[rev-vdW-DF2] Ge2SbScTe5 (P3m1), neutral H interstitial defect, 36-atom supercell: calculated ε(lowest unoccupied) − ε(highest occupied) = 0.000 eV
[HSE06@PBE] PtS4Sn (P2/m), two-dimensional crystal, 3 ML: calculated electronic band gap = 1.8 eV
[DFT (PBEsol)] As2CaCo2(101) (I4/mmm), 11.0 Å thick film: surface energy per unit area = 1.2 J/m2
[DFT (PBE)] titania(B), (100) surface plane, 5.9 Å thick film: electron affinity = 4.5 eV; vs lab value: TiO2 (phase not stated): electron affinity 4 eV